the reaction Ru(CH2CHCHCH2)(PhEt)* → Ru(PhEt)* + CH2CHCHCH2* on Ru(0001) precovered with 1.3 PhEt per nm², 1.59 nm² cell, PhEt: ethylbenzene by harmonic transition-state theory on optB88-vdW//rev-vdW-DF2 (remark: the same calculation in rev-vdW-DF2 missed its lab check on clean surfaces' barriers; an adsorbate's ring lies on the surface, and has nearly left its metal; the barrier may be far too high, as the path may not begin at the reactant's lowest pose; DFT didn't follow the whole path; may be too fast, as any rise to the separated fragments isn't counted) -> log10(k_f/s⁻¹) at 200 °C 7.5, log10(k_f/s⁻¹) at 300 °C 8.3, log10(k_f/s⁻¹) at 400 °C 8.9